Simulation summary

monoclinic gallia, Se at the O position, charge +1, spin 1/2, on the O site with 3 Ga at a mean 1.91 Å, about C1 symmetry, nucleus: Se with 3 Ga at 2.32 to 2.51 Å and 1 O at 2.56 Å, part of the defect and with the most spin by DD-PBE0 on HSE06 geometries (remark: this charge is never the stable one; the isotropic part lacks core polarization) → isotropic ⁷⁷Se hyperfine coupling a 278 MHz, axial ⁷⁷Se hyperfine coupling b (A∥ = a + 2b) 319 MHz
vacancy-compensated Sr-doped Pca2₁ Hf0.5Zr0.5O2, Sr on 3.12% of cation sites and vacancies on 1.56% of O sites, (001) epitaxial film, +3% biaxial strain, alloy modeled by one Zr16Hf15SrO63 SQS, polarization reversal of 32 formula units along the lowest path found without constraints by HSE06 on r2SCAN+rVV10 geometries → theoretical band gap (at the transition state) 5.07 eV
amorphous Ga-Zn-O with Ga:Zn = 2:1, Zn atom (bonded to 3 O; 3.98 Å from the defect) at an O vacancy holding one H (charge +1; as H on metal; the missing O was bonded to 2 Ga and 1 Zn; nearest metals Ga at 1.9 Å, Zn at 2.0 Å, Ga at 2.5 Å, Ga at 2.5 Å and Zn at 3.5 Å) by LAK on r2SCAN geometries (remark: such values missed their lab check; a learned potential made the glass; includes a lasting rearrangement of the glass) → quadrupole coupling C_Q of ⁶⁷Zn 53.2 MHz
isolated Sb adatom on W(110) by r2SCAN+rVV10 (remark: not checked against measurements) → adsorption energy from the free atom (negative if bound) -5.041 eV
MoO2I2(ads) on NH-precovered Mo(110) with a NH areal density of 10.7 × 10^14 cm⁻², slab area 1.12 × 10⁻¹⁴ cm² per cell by r2SCAN+rVV10//rev-vdW-DF2 (remark: the same calculation in rev-vdW-DF2 missed its lab check on clean surfaces; the layer rearranges into a higher form than its reference, and a lower one may exist; it may split as it lands) → change in adsorption energy from the clean surface (positive if weaker) 3.50 eV
gas-phase abstraction SiH(N(CH3)2)3 + O → Si(N(CH3)2)3 + OH by r2SCAN-D4 on a saddle from the learned potential OrbMol-v2 (remark: not checked against measurements; DFT didn't confirm this saddle) → transition-state electronic energy relative to the separated reactants (triplet path) -54.0 kJ/mol
hydroxylated α-Al2O3(0001) (15.3 bridging OH/nm²), C atom (in C3H7AlO; bonded to 3 H and C; one of 2 alike) of the adsorbed product of the step O-H* + O-AlMe(OiPr)* → (O)2Al(OiPr)* + CH4 (earlier: AlMe2(OiPr) monomer binds at O-H and loses Me as CH4), adsorbed at an areal density of 0.73/nm² by r2SCAN ΔSCF on r2SCAN+rVV10 geometries (remark: not checked against measurements; the product may have lower forms) → core-level C 1s binding-energy shift (relative to C bonded to 3 H and C in gaseous AlMe2(OiPr)) -1.67 eV, initial-state part of the C 1s shift (relative to C bonded to 3 H and C in gaseous AlMe2(OiPr)) -0.94 eV, final-state (screening) part of the C 1s shift (relative to C bonded to 3 H and C in gaseous AlMe2(OiPr)) -0.73 eV
Y2O3 in its bulk form (Ia-3), etch reaction 1/2 Y2O3(s) + 3 CH3OH(g) → Y(OCH3)3(g) + 1.5 H2O(g) by rev-vdW-DF2//r2SCAN+rVV10 (remark: only r2SCAN+rVV10 has a lab check's verdict) → overall reaction energy per atom removed 2.60 eV
hydroxyl-covered monoclinic ZrO2(-111) with a bridging OH density of 4.5 × 10¹⁴ cm⁻², C atom (in C9H17N2O3Zr; bonded to 2 H, N and O) of the adsorbed product of the step O-Zr(C5H5)(NMe2)2* + O3 → O-Zr(C5H5)(NMe2)(NMeCH2-OOOH)* (earlier: ZrCp(NMe2)3 binds at O-H and loses NMe2 as HNMe2), adsorbed at an areal density of 0.75/nm² by r2SCAN ΔSCF on r2SCAN+rVV10 geometries (remark: its lab check passed, but had no case like this; the product may have lower forms) → core-level C 1s binding energy (from the vacuum level of the adsorbate-free surface, calibrated to one measured line) 291.53 eV
Ge–Si oxidation reaction between ClO⁻ and the GeH(OH)2–SiH3 molecular cluster model of SiGe in aqueous solution, 1 M etchant, +3 explicit H2O, multi-step oxidation by ωB97M-V/C-PCM//B3LYP-D4 (remark: this method missed its lab check) → Gibbs energy of the reactant complex relative to the separated reactants (25 °C) 16.4 kJ/mol, Gibbs energy of the first transition state relative to the separated reactants (Si-O forms, 25 °C) 26.4 kJ/mol, Gibbs energy of the intermediate relative to the separated reactants (with the bond whole, 25 °C) 8.8 kJ/mol, Gibbs energy of the second transition state relative to the separated reactants (Ge-O forms, Ge-Si breaks and O-Cl breaks, 25 °C) 41.4 kJ/mol, Gibbs energy of the product complex relative to the separated reactants (25 °C) -435.0 kJ/mol
rhombohedral lanthanum aluminum oxide, Si–Sr defect pair (Si_Al–Sr_La), charge 0, atom: O with 1 Si at 1.81 Å, 1 Al at 2.00 Å, 3 La at 2.53 to 2.69 Å and 1 Sr at 2.86 Å, 1.8 Å from the defect by r2SCAN ΔSCF (remark: such values missed their lab check) → core-level O 1s binding-energy shift (relative to the perfect crystal) 0.36 eV, initial-state part of the O 1s shift (relative to the perfect crystal) 0.34 eV, final-state (screening) part of the O 1s shift (relative to the perfect crystal) 0.02 eV
baddeleyite-type hafnium dioxide, vacancy–H defect pair (Vac_Hf–H_i), total spin moment of 0 μB in the -1 charge state and 1 μB in the -2 charge state, with a metastable structure in the -2 charge state by r2SCAN (remark: one charge is never the lowest (negative U); one vibration describes it poorly; from an extrapolated curve; such barriers missed their lab check, and real ones can be far lower) → classical capture barrier from the configuration-coordinate curves (electron capture at charge -1) 0.05 eV, Marcus capture barrier (electron capture at charge -1) 0.00 eV